Simulation summary

CdSc2O4 (space group P-42m) by TM → computed bandgap 2.6 eV
Cd5OTe4 (space group I-4m2) by PBE0 → computed bandgap 1.8 eV
Ca3BiO6 (space group R-3), lattice parameters set to Sr3BiO6 values by OFR2 → computed bandgap 0.0 eV
Rb2LiCrI6 (space group P-3m1) by PBEsol+DMFT → computed bandgap 1.4 eV
Tl2SeCl4Br2 (space group I4/mmm) by DSH → computed bandgap 3.6 eV
CoNi3Ge2 (space group P4mm) by r2SCAN-L → computed bandgap 0.0 eV
UPd2Si2 (space group I4/mmm), +2.4% isotropic strain within the (001) plane by LDA → computed bandgap 0.0 eV [measured: unstrained UPd2Si2 (ThCr2Si2 type, I4/mmm): band gap 0 eV (a metal, no gap)]
PbHg5S6 (space group P3m1) by LDA → computed bandgap 0.0 eV
MnFe2MgN (space group P4/mmm), +2% isotropic strain within the (001) plane by WC → computed bandgap 0.0 eV
In4GaSb5 (space group R-3m) by HSE06 → computed bandgap 0.0 eV [measured: Ga0.2In0.8Sb (alloy, F-43m): band gap 0.23 eV (polycrystal, 300 K, electrical and optical)]
Sr5PbSe6 (space group P-31m), lattice parameters set to Sr5PbTe6 values by WC → computed bandgap 2.2 eV
MgMnCu2N (space group P4/mmm) by HSEsol → computed bandgap 0.0 eV